According to r2SCAN+rVV10 on rescaled r2SCAN geometries, the bound Cl–vacancy pair, with the vacancy on the Ni site, in NiSi in Pnma (remark: not checked against measurements; the small cell strains the interstitial, raising its energy) has a log₁₀ cv for 50% Cl trapping at 100 °C (cv in vacancies per host atom) of -29.1, a log₁₀ cv for 50% Cl trapping at 400 °C (cv in vacancies per host atom) of -16.3 and a log₁₀ cv for 50% Cl trapping at 800 °C (cv in vacancies per host atom) of -10.3.